formula, space group, case, theory, electron work function [eV]
Pt8Pb, I4/mmm, (100) surface, DFT (r2SCAN), 4.98
orthorhombic Cs2Pt2In (010), Ibam, -, r2SCAN+rVV10, 2.13
orthorhombic Sc3RuBr4 (101), Pnma, -, r2SCAN+rVV10, 4.33
ZrNi4Sb2, P42/mnm, "(310) surface, no spin", DFT-LDA, 4.42